Computed values

* Pa3Ru2RhGa3 intermetallic (P-62m): r2SCAN number of electrons in occupied 6d states per Pa atom 3.1, mean energy of the filled protactinium 6d states measured from the Fermi level -2.76 eV, number of electrons in occupied 5f states per Pa atom 1.6, mean energy of the filled protactinium 5f states measured from the Fermi level -1.38 eV, number of electrons in occupied 4d states per Ru atom 7.2, mean energy of the filled ruthenium 4d states measured from the Fermi level -2.61 eV
* MgZrZn2 intermetallic (P4/mmm): r2SCAN number of electrons in occupied 4d states per Zr atom 3.6, mean energy of the filled zirconium 4d states measured from the Fermi level -1.60 eV, number of electrons in occupied 3d states per Zn atom 10, mean energy of the filled zinc 3d states measured from the Fermi level -7.39 eV
* Y2CuIn3 intermetallic (P3m1): r2SCAN number of electrons in occupied 4d states per Y atom 2.1, mean energy of the filled yttrium 4d states measured from the Fermi level -2.20 eV, number of electrons in occupied 3d states per Cu atom 9.7, mean energy of the filled copper 3d states measured from the Fermi level -3.02 eV, number of electrons in occupied 5s states per In atom 1.1, mean energy of the filled indium 5s states measured from the Fermi level -6.23 eV
* AgPF6 (R-3): r2SCAN number of electrons in occupied 4d states per Ag atom 10, DOS-weighted average of E − E_VBM over occupied Ag 4d states -0.37 eV, number of electrons in occupied 3p states per P atom 0.8, DOS-weighted average of E − E_VBM over occupied P 3p states -7.62 eV, number of electrons in occupied 2p states per F atom 5.6, DOS-weighted average of E − E_VBM over occupied F 2p states -4.51 eV
* Li2YInBr6 (lithium yttrium indium bromide) (R3): r²SCAN+rVV10 number of electrons in occupied 4d states per Y atom 1.6, number of electrons in occupied 5s states per In atom 1.9, DOS-weighted average of E − E_VBM over occupied In 5s states -2.14 eV, number of electrons in occupied 5p states per In atom 0.8, number of electrons in occupied 4p states per Br atom 5.5, DOS-weighted average of E − E_VBM over occupied Br 4p states -2.52 eV
* Gd2CoSi2 (gadolinium cobalt silicide) (C2/m): r2SCAN number of electrons in occupied 3p states per Si atom 3.0, mean energy of the filled silicon 3p states measured from the Fermi level -2.60 eV
* Cs2CaHgSb2 (cesium calcium mercury antimonide) (Ibam): r²SCAN+rVV10 number of electrons in occupied 5p states per Cs atom 6.0, DOS-weighted average of E − E_VBM over occupied Cs 5p states -9.41 eV, number of electrons in occupied 5d states per Hg atom 10, DOS-weighted average of E − E_VBM over occupied Hg 5d states -6.57 eV, number of electrons in occupied 5s states per Sb atom 1.8, DOS-weighted average of E − E_VBM over occupied Sb 5s states -8.14 eV
* ScTi2Pt3 intermetallic (P2/m): r2SCAN number of electrons in occupied 3d states per Sc atom 1.9, mean energy of the filled scandium 3d states measured from the Fermi level -2.76 eV, number of electrons in occupied 3d states per Ti atom 2.8, mean energy of the filled titanium 3d states measured from the Fermi level -2.24 eV, number of electrons in occupied 5d states per Pt atom 8.9, mean energy of the filled platinum 5d states measured from the Fermi level -4.06 eV
* La2RuZn3 intermetallic (R-3m): r2SCAN number of electrons in occupied 3d states per Zn atom 9.9, mean energy of the filled zinc 3d states measured from the Fermi level -7.21 eV
* V2RhAl2 intermetallic (I4/mmm): r2SCAN number of electrons in occupied 3d states per V atom 4.0, mean energy of the filled vanadium 3d states measured from the Fermi level -1.47 eV, number of electrons in occupied 4d states per Rh atom 8.5, mean energy of the filled rhodium 4d states measured from the Fermi level -3.18 eV, number of electrons in occupied 3p states per Al atom 2.2, mean energy of the filled aluminum 3p states measured from the Fermi level -3.62 eV
* AgVF5 (silver vanadium fluoride) (C2/c): r²SCAN+U number of electrons in occupied 4d states per Ag atom 9.9, DOS-weighted average of E − E_VBM over occupied Ag 4d states -1.01 eV, number of electrons in occupied 3d states per V atom 2.7, DOS-weighted average of E − E_VBM over occupied V 3d states -4.57 eV, number of electrons in occupied 2p states per F atom 5.5, DOS-weighted average of E − E_VBM over occupied F 2p states -4.81 eV
* La2Te5 (lanthanum telluride) (Cmcm): r²SCAN+rVV10 number of electrons in occupied 5d states per La atom 2.0, number of electrons in occupied 4f states per La atom 0.2, mean energy of the filled lanthanum 4f states measured from the Fermi level -1.72 eV, number of electrons in occupied 5s states per Te atom 1.8, mean energy of the filled tellurium 5s states measured from the Fermi level -11.06 eV, number of electrons in occupied 5p states per Te atom 4.2
* Ni3PtAl4 intermetallic (P4/mmm): r2SCAN number of electrons in occupied 3d states per Ni atom 9.0, mean energy of the filled nickel 3d states measured from the Fermi level -2.40 eV, number of electrons in occupied 5d states per Pt atom 9.1, mean energy of the filled platinum 5d states measured from the Fermi level -4.55 eV, number of electrons in occupied 3p states per Al atom 2.4, mean energy of the filled aluminum 3p states measured from the Fermi level -4.78 eV
* CaNi4Cu intermetallic (P-6m2): r2SCAN number of electrons in occupied 3d states per Ni atom 8.9, mean energy of the filled nickel 3d states measured from the Fermi level -1.82 eV, number of electrons in occupied 3d states per Cu atom 9.8, mean energy of the filled copper 3d states measured from the Fermi level -3.13 eV
* C21H16O3 (P21): r²SCAN+rVV10 number of electrons in occupied 2p states per C atom 2.8, DOS-weighted average of E − E_VBM over occupied C 2p states -4.72 eV, number of electrons in occupied 1s states per H atom 0.7, DOS-weighted average of E − E_VBM over occupied H 1s states -5.51 eV, number of electrons in occupied 2p states per O atom 4.5, DOS-weighted average of E − E_VBM over occupied O 2p states -3.73 eV
* RbAg2ReBr8 (rubidium silver rhenium bromide) (P-1): r²SCAN+rVV10 number of electrons in occupied 4p states per Br atom 5.4, mean energy of the filled bromine 4p states measured from the Fermi level -2.53 eV
* SrSc2S4 (strontium scandium sulfide) (Cmcm): r2SCAN number of electrons in occupied 3d states per Sc atom 1.6, number of electrons in occupied 3p states per S atom 5.0, DOS-weighted average of E − E_VBM over occupied S 3p states -2.15 eV
* AlMoSbO6 (P-31c): r2SCAN number of electrons in occupied 5p states per Sb atom 1.1, DOS-weighted average of E − E_VBM over occupied Sb 5p states -6.68 eV, number of electrons in occupied 2p states per O atom 5.0, DOS-weighted average of E − E_VBM over occupied O 2p states -4.67 eV
* NaCaP3O9 (P-1): r2SCAN number of electrons in occupied 3p states per P atom 1.1, DOS-weighted average of E − E_VBM over occupied P 3p states -5.46 eV, number of electrons in occupied 2p states per O atom 5.1, DOS-weighted average of E − E_VBM over occupied O 2p states -2.63 eV
* Na4RaBr6 (Cmcm): r²SCAN+rVV10 number of electrons in occupied 4p states per Br atom 5.8, DOS-weighted average of E − E_VBM over occupied Br 4p states -0.96 eV
* Ti3Au2Ga intermetallic (P4/mmm): r2SCAN number of electrons in occupied 4p states per Ga atom 2.5, mean energy of the filled gallium 4p states measured from the Fermi level -3.23 eV
* Sr2Cu3Ga (Fmmm): r2SCAN number of electrons in occupied 3d states per Cu atom 9.8, mean energy of the filled copper 3d states measured from the Fermi level -2.94 eV, number of electrons in occupied 4s states per Ga atom 1.6, mean energy of the filled gallium 4s states measured from the Fermi level -6.14 eV, number of electrons in occupied 4p states per Ga atom 3.0, mean energy of the filled gallium 4p states measured from the Fermi level -1.81 eV
* BaSb2B4O12 (C2/c): r2SCAN number of electrons in occupied 5p states per Ba atom 6.0, DOS-weighted average of E − E_VBM over occupied Ba 5p states -10.00 eV, number of electrons in occupied 5s states per Sb atom 0.7, DOS-weighted average of E − E_VBM over occupied Sb 5s states -8.55 eV, number of electrons in occupied 5p states per Sb atom 1.1, DOS-weighted average of E − E_VBM over occupied Sb 5p states -5.15 eV
* C6H16I2N2Pd (C2/c): r²SCAN+rVV10 number of electrons in occupied 2p states per C atom 3.0, DOS-weighted average of E − E_VBM over occupied C 2p states -5.63 eV, number of electrons in occupied 5p states per I atom 5.4, DOS-weighted average of E − E_VBM over occupied I 5p states -1.06 eV
* MgIr2O6 (P42/mnm): r2SCAN number of electrons in occupied 5d states per Ir atom 6.4, mean energy of the filled iridium 5d states measured from the Fermi level -4.15 eV, number of electrons in occupied 2p states per O atom 4.9, mean energy of the filled oxygen 2p states measured from the Fermi level -4.20 eV
* Ra2GdTaO6 (radium gadolinium tantalum oxide) (Fm-3m): r2SCAN number of electrons in occupied 2p states per O atom 5.1, DOS-weighted average of E − E_VBM over occupied O 2p states -1.69 eV
* Sr2Pd2Sb (strontium palladium antimonide) (C2/c): r²SCAN+rVV10 number of electrons in occupied 4d states per Pd atom 9.6, mean energy of the filled palladium 4d states measured from the Fermi level -2.73 eV, number of electrons in occupied 5s states per Sb atom 1.7, mean energy of the filled antimony 5s states measured from the Fermi level -9.56 eV, number of electrons in occupied 5p states per Sb atom 4.2, mean energy of the filled antimony 5p states measured from the Fermi level -2.83 eV
* Zr3NiPdAuZn3 (P-6): r2SCAN number of electrons in occupied 4d states per Zr atom 3.3, mean energy of the filled zirconium 4d states measured from the Fermi level -2.22 eV, number of electrons in occupied 3d states per Ni atom 8.8, mean energy of the filled nickel 3d states measured from the Fermi level -2.45 eV, number of electrons in occupied 4d states per Pd atom 9.2, mean energy of the filled palladium 4d states measured from the Fermi level -3.90 eV
* Gd2PtAl6Si4 (gadolinium platinum aluminum silicide) (R-3m): r2SCAN number of electrons in occupied 3p states per Al atom 2.0, mean energy of the filled aluminum 3p states measured from the Fermi level -4.50 eV, number of electrons in occupied 3p states per Si atom 3.2, mean energy of the filled silicon 3p states measured from the Fermi level -3.26 eV
* La2Ag3Al4Sn (P-4m2): r2SCAN number of electrons in occupied 3p states per Al atom 2.3, mean energy of the filled aluminum 3p states measured from the Fermi level -2.72 eV, number of electrons in occupied 5s states per Sn atom 1.2, mean energy of the filled tin 5s states measured from the Fermi level -8.18 eV, number of electrons in occupied 5p states per Sn atom 2.8, mean energy of the filled tin 5p states measured from the Fermi level -3.57 eV
* CsYbGaTe3 (cesium ytterbium gallium telluride) (Cmcm): r²SCAN+rVV10 number of electrons in occupied 5p states per Cs atom 6.0, mean energy of the filled cesium 5p states measured from the Fermi level -9.76 eV, number of electrons in occupied 5d states per Yb atom 1.7, number of electrons in occupied 4f states per Yb atom 13.7, mean energy of the filled ytterbium 4f states measured from the Fermi level -0.40 eV, number of electrons in occupied 4s states per Ga atom 1.2
* La3Pd6Ag2 intermetallic (Im-3m): r2SCAN number of electrons in occupied 4d states per Ag atom 9.8, mean energy of the filled silver 4d states measured from the Fermi level -4.85 eV